Simulation summary

Q: What does r2SCAN give for the (001) facet of monoclinic Ba$_3$Pd$_2$ (space group C2/m)?
A: The surface energy is 0.28 J/m2.